{"compound": "tetragonal Sr2IrH5", "space_group": "I4mm, tetragonal", "method": "r2SCAN meta-GGA", "compression modulus [GPa]": 47}
{"compound": "orthorhombic Fe3AlB4", "space_group": "Pmmm, orthorhombic", "method": "PET-OMat-S (machine-learned potential)", "compression modulus [GPa]": 219}